First-principles data

crystal; symmetry; system; theory; remark; result
Hf0.5Zr0.5O2:(Mg,W) in the polar Pca2₁ phase, on 6.25% and 6.25% of cation sites respectively; -; unstressed, disorder represented by a single Hf14Zr14Mg2W2O64 quasirandom cell; r2SCAN; -; "mean static permittivity (at fixed strain) 24.8; static permittivity along the long axis a (at fixed strain) 20.9; static permittivity along b (at fixed strain) 27.0; static permittivity along the polar axis c (at fixed strain) 26.4"
aminated monoclinic HfO2(001), with 3.8 bridging NH2 and 3.8 bridging OH per nm², then modified (NH2 replaced by Cl: 0.9 per nm²); -; recoil ejection of HfCl from the surface, 17.14 eV recoil of HfCl as a whole along the outward surface normal, 5 Hf-O bonds to the surface, Hf 2.54 Å below the highest atom, 1.06 nm² cell, 0 K, single trajectory, departing fragment = kicked atoms plus any ligands still attached, minus any atoms that broke away; r2SCAN molecular dynamics; may be off, as the trajectory didn't conserve energy well; "kinetic energy of the departing fragment along the normal (at 119.8 fs) 5.22 eV; kinetic energy of the departing fragment along the normal (at 142.3 fs) 4.99 eV; kinetic energy of the departing fragment along the normal (at 167.8 fs) 3.86 eV; kinetic energy of the departing fragment along the normal (at 194.8 fs) 3.69 eV; kinetic energy of the departing fragment along the normal (at 221.8 fs) 3.71 eV; kinetic energy of the departing fragment along the normal (at 251.8 fs) 3.16 eV"
AlSb; F-43m, no. 216; Fe interstitial defect, 1 × 10^20 defects per cm^3, each with charge +1 and 3 unpaired electrons, no phonon scattering by free carriers; PBEsol (partly with r2SCAN force constants) + T-matrix and Boltzmann transport; "the same calculation in r2SCAN missed its lab check on dopants that give free carriers; the defect's scattering is probably a little low; leaves out scattering by the defect's spin or reorientation; sensitive to a small gap between the defect's levels"; lattice thermal conductivity at 300 K (with only the defect's force-constant change, as if it had no mass) 26.1 W/(m K)
zinc-blende GaP; F-43m; N on P's site next to O on P's site, charge +1, Cs symmetry; PBEsol at r2SCAN's lattice; -; "bond length N-Ga (the shortest at the defect, 64-site cell, one k-point) 1.960 Å; mean distance from O to 3 Ga neighbours (for the defect's O, 64-site cell, one k-point) 2.014 Å"
interstitial H in amorphous In-Ga-Zn oxide (In:Ga:Zn = 2:1:2); -; 161-atom sample no. 2; r2SCAN + transition-state theory; "a learned potential made the glass; not checked against measurements"; "ratio of the proton's diffusivity to the deuteron's (at 100 °C) 2.4; ratio of the proton's diffusivity to the deuteron's (at 200 °C) 1.9; ratio of the proton's diffusivity to the deuteron's (at 300 °C) 1.7; ratio of the proton's diffusivity to the deuteron's (at 400 °C) 1.6"
diamond-cubic Ge; Fd-3m, no. 227; Mn substitutional, at the measured lattice, charge -1, spin 2, about Cs symmetry, nucleus: Ge with 3 Ge at 2.43 to 2.45 Å and 1 Mn at 2.50 Å, 2.5 Å from the atom with the most spin; PBEsol on HSE06 geometries; -; net spin on the atom (in its Voronoi cell) -0.083 electrons
beta-Ga2O3; C2/m; Cl on O's site next to N on O's site, charge +1, spin 1/2, on the O site with 3 Ga at a mean 1.91 Å and the O site with 3 Ga at a mean 1.87 Å, about C1 symmetry, nucleus: N with 3 Ga at 1.89 to 1.93 Å, part of the defect and with the most spin; r2SCAN on HSE06 geometries; -; "quadrupole coupling eQVzz/h of ¹⁴N 3.96 MHz; net spin on the atom (in its Voronoi cell) 0.871 electrons"
Mo interstitial in a-Al2SiO5; -; defect charge 0, energetically preferred site of each cell, arithmetic mean over cells; r2SCAN+rVV10 on r2SCAN geometries; "not checked against measurements; a learned potential made the glass"; "solution energy (against bulk Mo) 3.42 eV; solution energy (against a free Mo atom) -2.57 eV"
4H-SiC; P63mc, no. 186; substitutional vanadium on the Si site, 4H polytype, charge -1, spin 1, on the quasi-cubic site of Si, about C3v symmetry, nucleus: V with 4 C at 2.02 to 2.06 Å, part of the defect and with the most spin; HSE06; "transition-metal guests' couplings missed their lab check; the orbital term is left out, and may be large"; "principal ⁵¹V hyperfine value (smallest in size) -57.1 MHz; principal ⁵¹V hyperfine value (middle in size) -77.0 MHz; principal ⁵¹V hyperfine value (largest in size) -77.0 MHz; core-polarization part of the isotropic ⁵¹V hyperfine coupling -231 MHz"
Ag(111) surface carrying 10.4 adsorbed oxygen atoms per nm², with no termination before adsorption; -; removal of one surface atom as Ag(g), 0.86 nm² supercell; rev-vdW-DF2//r2SCAN+rVV10; "not checked against measurements; a rebuilt layer, which a real surface needn't reach; an upper bound"; removal energy (at the easiest site found, with any ligands taken from the surface) 2.91 eV
SnSSe (Se-Sn-S from the bottom) on ZrSe2 bilayer with the ZrSe2 layer on AbC and the SnSSe layer on BcA sites; -; atomic planes listed from the bottom, A/B/C for anions, layers strained to share one in-plane unit cell; HSE06-D3(BJ) on r2SCAN+rVV10 geometries; "not checked against measurements; sensitive to the layer spacing, which this method didn't relax"; energy relative to AbC AbC stacking 26.01 meV per unit cell
NiCl adsorbate on the Si termination of NiSi2(111) with an existing N(CH3)2 adlayer (3.5 N(CH3)2 nm⁻²); -; supercell area of 1.15 nm²; optB88-vdW//rev-vdW-DF2; the same calculation in rev-vdW-DF2 missed its lab check on clean surfaces; "formation energy (against Ni(s), HCl(g) and H2(g)) -1.36 eV; change in adsorption energy from the clean surface (positive if weaker) 0.00 eV"